Crystal; Symmetry; Functional; Theoretical E_g [eV]
MgHgS2; P-4m2; DFT-HSE06; 2.16